First-principles data

Formula & Method & Remark & Result \\
\hline
lone S ad-atom on Pt(111) & r2SCAN+rVV10 & the program warned about an electronic state & shortest distance to an Pt atom at the most stable adsorption site 2.25 Å; vertical adatom height in the most favourable adsorption site, referenced to the clean surface's outermost atom 1.53 Å; Bader charge at the lowest-energy site -0.09 e; adatom local spin magnetic moment, magnitude, by Hirshfeld analysis at the energetically most favorable site 0.00 μB; energy in the hcp hollow less that in the fcc hollow 0.270 eV \\
single Co adatom on one layer of pseudomorphic Pt on Ru(0001) & r2SCAN+rVV10 & the added element's arrangement is assumed & shortest distance to an Pt atom at the most stable adsorption site 2.44 Å; vertical adatom height in the most favourable adsorption site, referenced to the clean surface's outermost atom 1.94 Å; Bader charge at the lowest-energy site 0.60 e; adatom local spin magnetic moment, magnitude, by Hirshfeld analysis at the energetically most favorable site 2.41 μB; energy in the hcp hollow less that in the fcc hollow 0.003 eV \\
single Mo atom adsorbed on a pseudomorphic Pt bilayer on Ir(111) & r2SCAN+rVV10 & functionals disagree on its spin; the added element's arrangement is assumed & shortest distance to an Pt atom at the most stable adsorption site 2.52 Å; vertical adatom height in the most favourable adsorption site, referenced to the clean surface's outermost atom 2.01 Å; Bader charge at the lowest-energy site 0.92 e; adatom local spin magnetic moment, magnitude, by Hirshfeld analysis at the energetically most favorable site 2.90 μB; energy in the hcp hollow less that in the fcc hollow 0.043 eV \\
a single Cu adatom on Ta(110) with Pt in a quarter of its top layer & r2SCAN+rVV10 & the added element's arrangement is assumed & shortest distance to an Pt atom at the most stable adsorption site 2.52 Å; vertical adatom height in the most favourable adsorption site, referenced to the clean surface's outermost atom 1.65 Å; Bader charge at the lowest-energy site -0.31 e; adatom local spin magnetic moment, magnitude, by Hirshfeld analysis at the energetically most favorable site 0.00 μB \\